Simulation summary

Crystal & Case & Theory & Remark & Result \\
\hline
non-crystalline In–Ga–Zn oxide with [In]:[Ga]:[Zn] = 4:1:1 & In atom (neighbours O at 2.05, 2.07, 2.17, 2.23 and 2.29 Å; nearest metal Zn at 3.08 Å; 2.73 Å from the defect) at interstitial H (charge +1; as a hydroxyl; nearest metals Zn at 2.4 Å, In at 2.5 Å, In at 2.6 Å, In at 2.7 Å and In at 2.7 Å) & r²SCAN ΔSCF & not checked against measurements; a learned potential made the glass; without the cell's charged background, about 0.2 eV higher per unit of positive charge & indium 3d core-level binding energy minus its mean value in the film without defects 0.00 eV \\
amorphous InGaZnO$_{4}$ & In atom (with a share of the trapped electrons; neighbours O at 2.14, 2.32, 2.46 and 2.47 Å; nearest metal Zn at 3.04 Å; 2.65 Å from the defect) at interstitial H (charge -1; as a hydroxyl; nearest metals Zn at 2.3 Å, Zn at 2.5 Å, Zn at 2.6 Å, In at 2.7 Å and Ga at 3.3 Å) & HSE06 ΔSCF on r²SCAN geometries & not checked against measurements; a learned potential made the glass; it may ionize in a larger cell; metals trap two of the electrons, and in HSE06 such forms are almost never as stable as charge +1; without the cell's charged background, about 0.2 eV higher per unit of positive charge & indium 3d core-level binding energy minus its mean value in the film without defects -0.87 eV \\
amorphous SiO2 on amorphous InGaZnO4 & In atom (bonded to 4 O at 2.09 to 2.15 Å and 1 F at 2.10 Å; bonded to the added F; 0.8 Å into the amorphous InGaZnO4 from the interface) at an O vacancy with added 2 F (charge 0; 1.3 Å into the amorphous InGaZnO4 from the interface) in a stack & PBEsol ΔSCF on HSE06 geometries & atoms' shifts narrowly missed their lab check; one small model of the interface; a final state kept from drawing electrons into an empty level & E$_{B}$ − ⟨E$_{B}$⟩ for In 3d (average taken inside the amorphous InGaZnO$_{4}$ without the defect) 1.20 eV; In 3d core-level shift in the initial-state approximation, relative to the average for atoms inside the amorphous InGaZnO$_{4}$ in the absence of the defect 0.99 eV; final-state contribution to the In 3d core-level shift relative to the mean line inside defect-free amorphous InGaZnO$_{4}$ 0.21 eV \\
non-crystalline In–Ga–Zn oxide with [In]:[Ga]:[Zn] = 10:1:1 & In atom (neighbours O at 2.05, 2.05, 2.11, 2.28 and 2.31 Å; nearest metal Zn at 3.06 Å; 2.58 Å from the defect) at an O vacancy (charge +2; the missing O was bonded to 2 In and 1 Zn; nearest metals In at 2.1 Å, Zn at 2.2 Å, In at 2.6 Å, In at 3.3 Å and In at 3.4 Å) & LAK ΔSCF on r²SCAN geometries & not checked against measurements; a learned potential made the glass; without the cell's charged background, about 0.2 eV higher per unit of positive charge & indium 3d core-level binding energy minus its mean value in the film without defects 0.16 eV \\